According to PET-MAD-S 1.6 (machine-learned potential), the (010) facet of MgHg2SeTe2 [No. 8] (9.0 Å thin film) has a surface energy of 0.3 J m⁻².
At the r²SCAN+SOC level, the (100) facet of Pt4CuSn [No. 12] (8.8 Å thin film) shows a surface energy of 1.4 J m⁻².
At the PBEsol level, the (100) facet of ordered In0.5Al0.5Se [No. 2] (9.9 Å thin film) shows a surface energy of 0.5 J m⁻².
According to PET-MAD-S 1.6 (machine-learned potential), the (010) facet of In4Sn5 [No. 12] (7.2 Å thin film) has a surface energy of 0.4 J m⁻².
At the MACE-MPA-0 (machine-learned potential) level, the (110) facet of CaY5Ru4 [No. 123] (9.6 Å thin film) shows a surface energy of 1.1 J m⁻².
At the PBEsol level, the (100) surface of RbCl2 [I4/mmm] (4.5 Å film) shows a surface energy of 0.2 J m⁻².
According to r2SCAN, the (100) surface of ZrTa2Si2 [P4/mbm] (10.3 Å film) has a surface energy of 2.7 J m⁻².
At the HSE06 level, the (100) facet of TaWO4 [No. 31] (4.1 Å thin film) (remark: doubtful: it includes the strain energy of another functional's geometry) shows a surface energy of 1.7 J m⁻².